Simulation summary

La3Mg2Au3Sn(001) surface (No. 38), outermost layer Sn, subsurface 2 La
functional: r2SCAN meta-GGA
WF: 2.83 eV

CdBeS2(010) surface (No. 26), outermost layer S, subsurface Be, from the bulk band edges
functional: r2SCAN meta-GGA
IP: 6.56 eV

Sc(TeO3)F (No. 52), Sb substitutional on Te
functional: r2SCAN with HSE06 band edges
no. of unpaired e⁻ (charge +1): 0.00
no. of unpaired e⁻ (charge 0): 1
no. of unpaired e⁻ (charge -1): 0.00

Mg2SnSiAs4 (No. 82), Si vacancy
functional: r2SCAN+rVV10 with HSE06 band edges
charge-state transition level (2+/+) referenced to the VBM: 0.13 eV
charge-state transition level (2+/+) under the CBM: 1.76 eV
charge-state transition level (+/0) referenced to the VBM: 0.28 eV
charge-state transition level (+/0) under the CBM: 1.61 eV
charge-state transition level (0/2−) referenced to the VBM: 1.48 eV
charge-state transition level (0/2−) under the CBM: 0.41 eV